DFT results

formula	space group	case	method	remark	formation energy from the elements [eV atom⁻¹]	experiment
monoclinic ordered Si2.5Ge0.5N4	No. 9	-	MACE-MPA-0 (machine-learned potential)	-	-1.0	-
CdI2-type SnSe2	-	-	MS2	doubtful: it includes the strain energy of another functional's geometry	-0.4	formation enthalpy = -124.7 kJ/mol, or -0.4308 eV/atom (298 K)
NiAs-type SnCu	-	-	SevenNet-0 (machine-learned potential)	-	0.0	-
tetragonal HfSnSi2O8	No. 82	-	DFT (PBE)	doubtful: it includes the strain energy of another functional's geometry	-2.6	-
monoclinic In6Se5S	No. 8	sheet, 1 monolayer	SevenNet-l3i5+D3(BJ) (machine-learned potential)	-	-0.4	-
trigonal WMoSeTe2S	No. 156	-	DFT (PBEsol)	doubtful: it includes the strain energy of another functional's geometry	-0.4	-
Sr3HfTaNbO9	Amm2	-	rSCAN	doubtful: it includes the strain energy of another functional's geometry	-3.3	-
monoclinic tantalum tin sulfide TaSnS4	No. 10	-	optB88-vdW	-	-0.9	-
monoclinic palladium platinum germanide Pd3PtGe4	No. 6	-	DFT (PBE)	-	-0.5	-
monoclinic In2S2Se	No. 5	-	rev-vdW-DF2	-	-0.6	-
orthorhombic ordered Sb2S1.5Se1.5	No. 31	sheet, 1 monolayer	r2SCAN+D3(BJ)	-	-0.2	-
double perovskite Ba2CuWO6	-	-	DFT (PBE)	-	-2.3	-
rhombohedral ordered PbS0.5Se0.5	No. 166	-	DFT (PBEsol)	-	-0.5	-
monoclinic indium gallium aluminum phosphide In2GaAl3P6	No. 8	-	PET-OMat-S+D3(BJ) (machine-learned potential)	-	-0.4	-
α-Ga2O3	R-3c	-	PBE+D3	doubtful: it includes the strain energy of another functional's geometry	-1.8	Ga2O3 (monoclinic, C2/m): formation enthalpy = -1089.1 kJ/mol (298 K)
monoclinic GePbSi2C3Sn	No. 6	-	DFT (PBEsol)	-	0.6	-